DFT results

| Formula | Symmetry | Case | Functional | Remark | Result |
|---|---|---|---|---|---|
| amorphous InGaZnO₄ (a-InGaZnO₄) | - | Ga atom (bonded to 4 O; 3.59 Å from the defect) at interstitial H (charge +1; as a hydroxyl; nearest metals Zn at 2.4 Å, Zn at 2.5 Å, Zn at 2.5 Å, In at 2.7 Å and Ga at 2.9 Å) | DFT (r2SCAN) | such values missed their lab check; a learned potential made the glass; the sign means little, as η is near 1 | ⁷¹Ga NMR quadrupolar coupling parameter C_Q -17.0 MHz; asymmetry parameter η of the electric field gradient tensor 0.99 |
| Mo₃Si | Pm-3n, no. 223 | Ni incorporated on the Mo sublattice | DFT (r2SCAN) | - | relaxation volume V_rel calculated with a supercell of 216 lattice sites -3.4 Å3; nearest defect atom–Mo distance 2.44 angstrom; net atomic charge of the Ni defect atom from Bader analysis -0.18 e |
| adsorbate-free Au(111) surface | - | ordered monolayer of the thiol C8H18S (R-SH → RS* + ½ H2, R = octyl), coverage 3.92 molecules nm⁻², 2 per surface cell | rev-vdW-DF2 | this kind of calculation missed its lab check; without the metal adatoms that real thiolates bind; such changes were mostly too negative; without the herringbone reconstruction | work function difference (coated minus uncoated) -1.38 eV |
| gas-phase dissociative electron attachment e⁻ + Mo(NtBu)Cl → MoCl⁻ + NtBu | - | - | ωB97M-V//ωB97X-D3(BJ) | not checked against measurements; a ground state's spin is unsure | Eth (thermochemical, 0 K) 3.37 eV |
| dimerized (100) face of Si₀.₅Ge₀.₅ (2×1 reconstruction, every dimer atom singly H-terminated) | - | reaction SiH4 → SiH3* + H* (opening one of the surface's Si-Ge bonds), supercell area 1.22 nm², p_gas = 10 Pa | transition-state theory on ωB97M-V//r2SCAN+rVV10 | r2SCAN+rVV10 missed its lab check on sticking probabilities; one random arrangement of the alloy; with estimated vibrations | log10(k/s⁻¹) from the adsorbed state at 250 °C -8.8 |
| otherwise bare amorphous HfO₂ slab carrying 15.1 adsorbed HF per nm² | - | reaction HF(g) → HF(surface, split or whole), lateral cell area of 1.20 nm² | HSE06//r2SCAN+rVV10 | not checked against measurements; a rebuilt layer, which a real surface needn't reach; one patch of a glass that a learned potential made | mean differential reaction energy over the range from zero to this coverage -1.16 eV; average reaction energy from 10.0 per nm² to this coverage -0.83 eV |
| Y,Ti-codoped polar orthorhombic (Pca2_1) Hf₀.₅Zr₀.₅O₂ with Y on 6.25% and Ti on 3.12% of the cation sites and compensating vacancies on 1.56% of the O sites | - | σ = 0, Zr₁₅Hf₁₄Y₂TiO₆₃ SQS (one configuration), monodomain, direction 1 = longest axis, direction 3 = +P defined from the fluorite structure | hybrid DFT (HSE06) | not checked against measurements | stiffness coefficient C11 303 GPa; stiffness coefficient C22 385 GPa; stiffness coefficient C33 389 GPa; stiffness coefficient C23 121 GPa; stiffness coefficient C13 84 GPa; stiffness coefficient C12 114 GPa |
| Hf(NEtMe)4 adsorbed on 4H-SiC(0001), with one OH on each top Si atom | - | undissociated, 0.56 molecules/nm² | rev-vdW-DF2//r2SCAN+rVV10 | not checked against measurements; an idealized termination | adsorption energy E_ads (negative = exothermic) -0.62 eV |
| oxygen vacancy in TiN(001)/a-Al₂O₃/TiN(001) stack (+5.2 O/nm²) | - | at interface 1, 1.9 Å away from the last atomic plane of the electrode, bonded to 2×Al and 1×Ti, 8.6×10¹³ cm⁻² | hybrid DFT (HSE06) | one site in one model; includes a wider rearrangement of the stack; only its sign was checked against measurements | Δφbn (positive if EWF rises) -0.69 eV |
| wurtzite AlN | - | H interstitial neighboring a missing N atom, Cs-symmetric defect, net charge 0 | RPBE at r2SCAN's lattice | - | average distance between the defect H atom and 2 neighboring Al atoms 1.640 angstrom |
| α-quartz SiO₂ | P3₂21, no. 154 | Al incorporated on the Si sublattice neighboring Al incorporated on the Si sublattice, charge -1, spin 1/2, about C1 symmetry, nucleus: O with 1 Si at 1.58 Å and 1 Al at 1.71 Å, 2.67 Å from the atom with the most spin | PBEsol on HSE06 geometries | - | ¹⁷O isotropic hyperfine coupling constant -9.27 MHz; A_dip(¹⁷O) (A∥ = A_iso + 2A_dip) -15.5 MHz; ¹⁷O quadrupole coupling constant -2.79 MHz; atomic spin population (Voronoi partitioning) 0.098 electrons |
| scission of AlBrCl₃* into AlCl₃* and Br* on γ-TiAl(110) terminated by Al | - | - | RPBE//rev-vdW-DF2 | - | activation energy from the adsorbed reactant 0.70 eV |